{"formula": "IrPd", "sg": "P4/mmm", "xc": "DFT-PBEsol", "crystallographic density Dx [g/cm³]": 17.42, "mean NN distance [Å]": 2.716, "Pd–neighbour distance averaged over the 12 closest atoms [Å]": 2.720, "Ir–neighbour distance averaged over the 12 closest atoms [Å]": 2.720}
{"formula": "ZnCdIn4O8", "sg": "F-43m", "xc": "DFT-PBEsol", "crystallographic density Dx [g/cm³]": 6.792, "mean NN distance [Å]": 2.128, "cell length a [Å]": 9.078, "Zn–neighbour distance averaged over the 4 closest atoms [Å]": 2.063, "Cd–neighbour distance averaged over the 4 closest atoms [Å]": 2.165}
{"formula": "MgCl2", "sg": "Pna21", "xc": "DFT-r2SCAN", "crystallographic density Dx [g/cm³]": 1.866, "mean NN distance [Å]": 2.338, "cell length a [Å]": 6.664, "cell length b [Å]": 8.115, "lattice parameter c [Å]": 6.268, "Mg–neighbour distance averaged over the 4 closest atoms [Å]": 2.343, "experiment": "MgCl2 (hexagonal, R-3m): density 2320 kg/m³ (298 K)"}
{"formula": "Cd2AlGa3S8", "sg": "C2", "xc": "DFT-r2SCAN", "crystallographic density Dx [g/cm³]": 3.738, "mean NN distance [Å]": 2.312, "cell length a [Å]": 7.917, "cell length b [Å]": 10.17, "lattice parameter c [Å]": 7.917, "∠(a, c) of the conventional cell [degrees]": 90.01}